V2RhGa (space group I4/mmm), (100) surface, 10.3 Å film by DFT-HSE06 (remark: doubtful: it includes the strain energy of another functional's geometry) -> surface energy 2.5 J/m2
W2VReTe8 (space group Imm2) by rev-vdW-DF2 -> volume 25 Å³/atom
KInS(001) slab (space group Cmcm), 15.0 Å slab by TM (remark: doubtful: it includes the strain energy of another functional's geometry) -> surface energy 0.3 J/m2
Pt3Se4 (space group I41/amd), Cu dopant on a Pt site (6-fold site), sublattice concentration 1/12 by GFN1-xTB (tight binding) -> density of states within about 0.4 eV of the Fermi level 0.519 states/eV per atom
W3GeSi5 (space group I4mm) by HISS -> theoretical band gap 0.0 eV
NiAgF2(11-20) slab (space group R-3m), 5.8 Å slab by DFT-HSE06 -> ionization potential 3.8 eV
AlICl6 (space group P21), Br substituting for I, 1 in 6 by HSE06+D3(BJ) (remark: doubtful: it includes the strain energy of another functional's geometry) -> substitution energy 1.3 eV
Hf2C(11-20) slab (space group R-3m), 8.1 Å slab by WC -> work function 2.8 eV
IrCoPbO6 (space group P312), neutral native Co interstitial, 27-site supercell by DFT-HSE06 (remark: doubtful: the cells may be in different spin or electronic states, so their differences needn't come from the stated change) -> density of states within about 0.4 eV of the Fermi level 0.085 states/eV per atom
Pd5Ag2 (space group C2/c) by r2SCAN+SOC -> density of states within about 0.4 eV of the Fermi level 1.222 states/eV per atom
Ti2Pt3Pd3 (space group P63/mmc), neutral Pt vacancy defect, 48-site supercell by DFT-PBEsol -> density of states within about 0.4 eV of the Fermi level 0.402 states/eV per atom
4H-ZnS (space group P63mc), Sn substituting for S (site 1 of 2), 1 in 16 by DFT (LDA) -> net spin moment of the cell 0.085 μB, largest spin moment on one atom 0.035 μB
GeSi7 (space group P1), neutral Ge interstitial, 32-atom cell by DFT-HSE06 -> theoretical widest gap near the Fermi level 0.919 eV, theoretical gap between filled and empty levels 0.000 eV
MoNi2 (space group P6/mmm) by DFT-r2SCAN -> density of states within about 0.2 eV of the Fermi level 0.805 states/eV per atom, mean Fermi velocity 4.333 10⁵ m/s
Ti2Te2P (space group R-3m), nanosheet, 2L by r2SCAN+D3(BJ) -> mean distance to the nearest neighbour 2.592 Å, height between the outermost atoms 15.91 Å, mean spacing of the layers 9.631 Å
ordered MgIn0.75Ga0.25(110) slab (space group P4/mmm), 11.3 Å slab by DFT (LDA) -> work function 4.2 eV
Ta4Ru(110) slab (space group I4/m), 15.3 Å slab by rev-vdW-DF2 -> theoretical band gap 0.0 eV
Ti2Ni2Cu2InAl (space group P-4m2), neutral Ti vacancy (8-fold site), 32-atom cell by DFT-HSE06 -> density of states within about 0.4 eV of the Fermi level 0.405 states/eV per atom
rocksalt NbC, W dopant on a Nb site, sublattice concentration 1/16 by r2SCAN+SOC -> density of states within about 0.4 eV of the Fermi level 0.357 states/eV per atom
Co13Pd (space group Cm), neutral Co vacancy defect (site 7 of 13), 42-site supercell by HSEsol (remark: doubtful: the run may have ended in a false, metastable or unconverged electronic or spin state) -> density of states within about 0.4 eV of the Fermi level 0.320 states/eV per atom, spin polarisation near the Fermi level -42.61 %, net spin moment of the cell 74.08 μB, largest spin moment on one atom 2.136 μB
HgSe(100) slab (space group Pmmn), 8.7 Å slab by DFT-r2SCAN -> electron affinity 4.7 eV
InNiGe (space group F-43m), neutral In vacancy defect, 24-site supercell by DFT-PBEsol -> density of states within about 0.4 eV of the Fermi level 0.492 states/eV per atom
MoP2 (space group Cmc21), In dopant on a Mo site, sublattice concentration 1/12 by SG4 -> density of states within about 0.4 eV of the Fermi level 0.262 states/eV per atom
GaAl2PAs2 (space group Immm), (001) surface, 17.0 Å film by optB88-vdW (remark: doubtful: it includes the strain energy of another functional's geometry) -> surface energy 0.8 J/m2